Computed values

Q: What does WC give for CsRbSnBrCl3I2 (#5) (remark: doubtful: it includes the strain energy of another functional's geometry)?
A: The energy of formation is -1.35 eV/atom.

Q: What does DFT-PBEsol give for CuCd2InS4 (#121)?
A: The energy of formation is -0.57 eV/atom.

Task: estimate the SevenNet-l3i5+D3(BJ) (machine-learned potential) result for Ba3Al3Ge2SbO14 (#150).
Answer: energy of formation -2.59 eV/atom

Task: estimate the SCAN result for BaZnS2 (#166) (remark: doubtful: it includes the strain energy of another functional's geometry).
Answer: energy of formation -1.47 eV/atom

Task: estimate the LAK result for B3GaN4 (#156) (remark: doubtful: it includes the strain energy of another functional's geometry).
Answer: energy of formation -0.74 eV/atom

Q: What does rSCAN give for AlB4N5 (#82)?
A: The energy of formation is -1.26 eV/atom.

Q: What does optB86b-vdW give for Pb2VO4 (I4/mmm)?
A: The energy of formation is -1.85 eV/atom.

Task: estimate the DFT (LDA) result for Bi4Se4I3Cl (#8).
Answer: energy of formation -0.59 eV/atom

Task: estimate the AM05 result for Heusler ScPd2Sn (#225).
Answer: energy of formation -0.91 eV/atom

Task: estimate the DFT-r2SCAN result for Ti2Ru3PtAl2 (#123).
Answer: energy of formation -0.93 eV/atom

Q: What does DFT-PBEsol give for Cd5HgS6 (#157)?
A: The energy of formation is -0.57 eV/atom.

Task: estimate the DFT-r2SCAN result for Be2SnGeBi2As2 (#5).
Answer: energy of formation 0.03 eV/atom

Q: What does DFT-PBEsol give for B2 VRu?
A: The energy of formation is -0.22 eV/atom.

Q: What does DFT-r2SCAN give for SnGeSe2 (Cm)?
A: The energy of formation is -0.28 eV/atom.

Task: estimate the DFT-PBEsol result for Cd3MgS2Te2 (R3m).
Answer: energy of formation -0.60 eV/atom

Q: What does DFT-HSE06 give for Zn3SSeTe (Cm)?
A: The energy of formation is -0.79 eV/atom.